Calculated properties

tetragonal Ga2Te3 (I41md, #109)
functional: DFT-r2SCAN
powder d: 7.47 pm/V
largest d with pump and harmonic polarised alike: 10.4 pm/V
Miller ratio: 0.031 pm/V

monoclinic In4S4Si (Cc, #9)
functional: DFT-r2SCAN
powder d: 20.0 pm/V
largest d with pump and harmonic polarised alike: 37.5 pm/V
Miller ratio: 0.019 pm/V

enargite-type Cu3PS4
functional: DFT-r2SCAN
powder d: 12.6 pm/V
largest d with pump and harmonic polarised alike: 27.1 pm/V
Miller ratio: 0.028 pm/V

Bi2O2(TeO3) (Aem2)
functional: DFT-r2SCAN
powder d: 4.00 pm/V
largest d with pump and harmonic polarised alike: 6.43 pm/V
Miller ratio: 0.056 pm/V

orthorhombic Ag2GeSSe2 (Cmc21, #36)
functional: DFT-r2SCAN
powder d: 64.4 pm/V
largest d with pump and harmonic polarised alike: 97.1 pm/V
Miller ratio: 0.148 pm/V

SrGeOS2 (P212121)
functional: DFT-r2SCAN
powder d: 0.66 pm/V
largest d with pump and harmonic polarised alike: 0.90 pm/V
Miller ratio: 0.027 pm/V

lisiguangite (BiCuPtS3)
functional: DFT-r2SCAN
powder d: 95.8 pm/V
largest d with pump and harmonic polarised alike: 131 pm/V
Miller ratio: 0.022 pm/V

orthorhombic MgS3Zn2 (Cmc21, #36)
functional: DFT-r2SCAN
powder d: 3.04 pm/V
largest d with pump and harmonic polarised alike: 6.11 pm/V
Miller ratio: 0.057 pm/V

rhombohedral CaO6Sc2Zr (R3, #146)
functional: DFT-r2SCAN
powder d: 1.95 pm/V
largest d with pump and harmonic polarised alike: 2.80 pm/V
Miller ratio: 0.061 pm/V

orthorhombic Na2PdS2 (Cmc21, #36)
functional: DFT-r2SCAN
powder d: 20.6 pm/V
largest d with pump and harmonic polarised alike: 36.9 pm/V
Miller ratio: 0.157 pm/V

orthorhombic AsMgPSn (I212121, #24)
functional: DFT-r2SCAN
powder d: 63.1 pm/V
largest d with pump and harmonic polarised alike: 86.2 pm/V
Miller ratio: 0.131 pm/V

orthorhombic MoO8V2 (Cmm2, #35)
functional: DFT-r2SCAN
powder d: 21.4 pm/V
largest d with pump and harmonic polarised alike: 25.6 pm/V
Miller ratio: 0.187 pm/V

tetragonal FNa5O16Si4Tb4 (I-4, #82)
functional: DFT-r2SCAN
powder d: 0.12 pm/V
largest d with pump and harmonic polarised alike: 0.16 pm/V
Miller ratio: 0.015 pm/V

rhombohedral GaInO4Zn (R3m, #160)
functional: DFT-r2SCAN
powder d: 2.00 pm/V
largest d with pump and harmonic polarised alike: 2.56 pm/V
Miller ratio: 0.068 pm/V

triclinic B2S5Sr2 (P1, #1)
functional: DFT-r2SCAN
powder d: 7.02 pm/V
largest d with pump and harmonic polarised alike: 13.6 pm/V
Miller ratio: 0.276 pm/V

Ga2S3 (Imm2)
functional: DFT-r2SCAN
powder d: 14.8 pm/V
largest d with pump and harmonic polarised alike: 22.1 pm/V
Miller ratio: 0.165 pm/V

tetragonal AgMgO4V (I-4, #82)
functional: DFT-r2SCAN
powder d: 6.04 pm/V
largest d with pump and harmonic polarised alike: 8.26 pm/V
Miller ratio: 0.428 pm/V

orthorhombic CaO6SrTi2 (Pmc21, #26)
functional: DFT-r2SCAN
powder d: 9.79 pm/V
largest d with pump and harmonic polarised alike: 14.9 pm/V
Miller ratio: 0.112 pm/V

monoclinic LiMoO4Rb (Cc, #9)
functional: DFT-r2SCAN
powder d: 1.13 pm/V
largest d with pump and harmonic polarised alike: 1.81 pm/V
Miller ratio: 0.315 pm/V

orthorhombic MoO6W (Amm2, #38)
functional: DFT-r2SCAN
powder d: 0.76 pm/V
largest d with pump and harmonic polarised alike: 1.36 pm/V
Miller ratio: 0.011 pm/V

trigonal MoS4Se4W3 (P3m1, #156)
functional: DFT-r2SCAN
powder d: 3.43 pm/V
largest d with pump and harmonic polarised alike: 4.91 pm/V
Miller ratio: 0.003 pm/V

Ti2NiRuSb2 (I-42d)
functional: DFT-r2SCAN
powder d: 12.2 pm/V
largest d with pump and harmonic polarised alike: 16.7 pm/V
Miller ratio: 0.002 pm/V

tetragonal Cd2STe (I-42d, #122)
functional: DFT-r2SCAN
powder d: 29.3 pm/V
largest d with pump and harmonic polarised alike: 40.0 pm/V
Miller ratio: 0.166 pm/V

trigonal AlF6LiMg (P321, #150)
functional: DFT-r2SCAN
powder d: 0.01 pm/V
largest d with pump and harmonic polarised alike: 0.01 pm/V
Miller ratio: 0.011 pm/V